1. amorphous Al2O3 film on amorphous In3GaZn2O8, O atom (bonded to 3 Al at 1.75 to 1.86 Å; 2.6 Å from the defect's centre; 4.9 Å into the amorphous Al2O3 from the interface) at an O vacancy with added H (charge +3; 4.7 Å into the amorphous Al2O3 from the interface) in a stack: HSE06 ΔSCF (remark: atoms' shifts narrowly missed their lab check; one small model of the interface; includes a wider rearrangement of the stack; atoms move off their sites; the passivant doesn't stay bonded at the defect) O 1s core-level shift with respect to the mean binding energy in the interior of a-Al2O3 without the defect 1.45 eV
2. reaction Ir(Me-amd)(CO)2* → Ir(Me-amd)(CO)* + CO* on Ir(111) precovered with 11.2 Al per nm², 1.61 nm² cell, Me-amd: N,N'-dimethylacetamidinate: RPBE//rev-vdW-DF2 (remark: the barrier may be far too high, as the path may not begin at the reactant's lowest pose; the surface itself rearranges; the search may have missed a lower arrangement of the layer) transition-state level on the energy profile, with the gas-phase reactant as zero -0.37 eV
3. AlH(CH3)2 adsorbed on Al-terminated RuAl(100) precovered with 6.5 CH3 per nm², 1.07 nm² cell: rev-vdW-DF2 (remark: this method missed its lab check on clean surfaces) adsorption energy E_ads (negative = bound) -1.22 eV, adsorption energy penalty vs. the clean surface (positive = weaker binding) 0.77 eV
4. Li-Ti co-doped wurtzite AlN with 2.08% Li and 4.17% Ti on the cation sites, stress-free, single Al45Ti2LiN48 special quasirandom structure, lowest-barrier path found without constraints for polarization reversal in 48 formula units: r2SCAN+rVV10 cell volume per cation at the saddle point 21.30 Å3, ratio of lattice constants c/a at the transition state 1.609, computed bandgap energy (at the transition state) 2.57 eV
5. reaction MoH2Cp2* → MoH2(cyclo[CCHCHCHCH])(Cp)* + H* on Mo(321) precovered with 1.8 (Cp) per nm², surface cell area 1.67 nm²: r2SCAN+rVV10//rev-vdW-DF2 (remark: the same calculation in rev-vdW-DF2 missed its lab check on clean surfaces' barriers; an adsorbate's ring lies on the surface, and has nearly left its metal; an adsorbed state may be short-lived; it may split as it lands) reaction barrier measured from the adsorbed reactant 0.54 eV
6. wurtzite ZnO (space group P63mc), Cu on Zn's site next to Na on Zn's site, charge -1, spin 1/2, about Cs symmetry, nucleus: Cu with 4 O at 1.86 to 2.00 Å, part of the defect and with the most spin: PBEsol on HSE06 geometries (remark: transition-metal guests' couplings missed their lab check; much of the isotropic part may be the PAW potential's error; the orbital term is left out, and may be large) copper-63 isotropic hyperfine parameter -131 MHz
7. bare (110)-oriented tungsten surface, ordered monolayer of C6H6O (R-OH → RO* + ½ H2, R = phenyl), coverage 4.04 molecules nm⁻², 2 per surface cell: BEEF-vdW on rev-vdW-DF2 geometries (remark: not checked against measurements) work function of the bare surface 5.05 eV
8. Ni(CH3CH(CH3)NCHCHNC(CH3)CH3)/Ni2Al3(10-11) (Al-terminated): rev-vdW-DF2 (remark: this method missed its lab check) formation energy relative to Ni(s), CH4(g), NH3(g) and H2(g) 5.19 eV
9. amorphous phase of In-Ga-Zn-O with 10:1:1 cation stoichiometry, In atom (bonded to 4 O; to 5 O without the defect; 2.49 Å from the defect) at an O vacancy holding one H (charge +1; as H on metal; the missing O was bonded to 3 In and 1 Ga; nearest metals Ga at 1.8 Å, In at 2.2 Å, In at 2.5 Å, In at 2.8 Å and In at 3.6 Å): DFT (r2SCAN) (remark: not checked against measurements; a learned potential made the glass; the structure isn't a minimum in HSE06; without the cell's charged background, about 0.2 eV higher per unit of positive charge; with the core hole its sign may differ) In 1s XPS binding energy shift (initial-state approximation) referenced to the mean of all In sites in the defect-free film 0.42 eV, initial-state indium 1s core-electron binding energy minus that of the same atom without the defect 0.20 eV
10. bare amorphous InGaZnO4, reaction N2H4 → NHNH2* + H* (dissociative adsorption), 1.16 nm² cell: r2SCAN+rVV10 (remark: not checked against measurements; one patch of a glass that a learned potential made) binding energy of the reactant to the surface (negative if bound) -2.18 eV, final-state energy referenced to the separated reactants -1.42 eV, reaction energy from separated reactants to product at the most stable site found -2.01 eV
11. amorphous indium zinc oxide with an atomic In:Zn ratio of 1:5, Zn atom (bonded to 4 O; to 5 O without the defect; 3.57 Å from the defect) at interstitial H (charge -1; as H on metal; nearest metals Zn at 1.7 Å, Zn at 1.8 Å, Zn at 2.2 Å, Zn at 2.7 Å and Zn at 2.7 Å): DFT (r2SCAN) (remark: such values missed their lab check; a learned potential made the glass; usually not the lowest form at this charge) ⁶⁷Zn C_Q -15.1 MHz, asymmetry parameter η of the electric field gradient tensor 0.50
12. P63mc 4H-SiC with 6.25% Mn occupancy of the C sublattice (3.0×10²¹ cm⁻³), q = 0 dopants repeated periodically, hexagonal site bonded to 4 Si, r2SCAN lattice constants of the undoped host, Cₛ site symmetry, spin-orbit omitted: TASK on r2SCAN geometries (remark: not checked against measurements; another form is close in energy, and other methods may prefer it) spin magnetic moment per dopant atom 1 μB, Mn magnetic moment 1.41 μB, spin magnetic moment on the atoms coordinating Mn -0.19 μB